compound; system; functional; remark; ΔE vs. the mean of the q+1 and q−1 charge states (state q never stable if ΔE > 0) [eV]
a-Ga-Zn-O (cation ratio Ga:Zn = 2:1); "O vacancy holding one H (charge 0; as H on metal; the missing O was bonded to 2 Ga and 1 Zn; nearest metals Ga at 1.8 Å, Ga at 1.9 Å, Zn at 3.3 Å, Ga at 3.3 Å and Ga at 3.3 Å)"; HSE; "not checked against measurements; a learned potential made the glass; the structure isn't a minimum in HSE06; it may ionize in a larger cell"; 1.17